Simulation summary

AgAl(100) (space group P4/nmm), 5.7 Å thin film by TASK => N(E) within ~0.2 eV of E$_F$ 0.349 states/eV per atom
Sc$_6$ZnSe$_5$(010) (space group C2/m), 11.4 Å thin film by HISS => N(E) within ~0.2 eV of E$_F$ 0.379 states/eV per atom
Pd$_6$Au$_2$Ag(001) (space group C2/m), 7.9 Å thin film by HSE => N(E) within ~0.2 eV of E$_F$ 0.632 states/eV per atom
Co3Ag (space group P-6m2), (11-20) surface, 5.2 Å film by GGA-PBEsol => N(E) within ~0.2 eV of E$_F$ 1.040 states/eV per atom, largest local magnetic moment (spin contribution) 1.886 μB
CuPtSb(010) (space group Cmce), 12.0 Å thin film by HSE12s => N(E) within ~0.2 eV of E$_F$ 0.432 states/eV per atom
TaW$_2$Mo(010) (space group Immm), 4.5 Å thin film by r²SCAN => N(E) within ~0.2 eV of E$_F$ 1.183 states/eV per atom
CoNi$_5$(110) (space group P4/mmm), 5.2 Å thin film by r2SCAN+SOC (remark: doubtful) => N(E) within ~0.2 eV of E$_F$ 1.245 states/eV per atom
L12 AgCu3 (space group Pm-3m), (111) surface, 4.3 Å film by HSE => N(E) within ~0.2 eV of E$_F$ 0.282 states/eV per atom
CuZnTe$_2$ (space group P3m1) by HSEsol => N(E) within ~0.2 eV of E$_F$ 0.412 states/eV per atom, mean carrier speed at the Fermi energy 5.549 10⁵ m/s
AgSnMnTe$_3$(100) (space group P2$_1$/m), 15.1 Å thin film by HISS => N(E) within ~0.2 eV of E$_F$ 0.227 states/eV per atom, spin polarization near the Fermi level 83.55 %, largest local magnetic moment (spin contribution) 4.444 μB
Mg$_2$Hf$_2$Ti(110) (space group I4/mmm), 8.5 Å thin film by GGA-PBEsol => N(E) within ~0.2 eV of E$_F$ 1.092 states/eV per atom
ScNi$_2$Sb(11$\bar{2}$0) (space group P6$_3$/mmc), 10.5 Å thin film by SG4 => N(E) within ~0.2 eV of E$_F$ 0.638 states/eV per atom